Computed values

Al₂Pt₂K [I4/mmm, No. 139]
functional: r2SCAN meta-GGA
formation enthalpy: -0.69 eV atom⁻¹

MoScI₂Br₄ [Pmma, No. 51]
functional: r2SCAN+rVV10
magnetic moment per atom: 0.00 μB/atom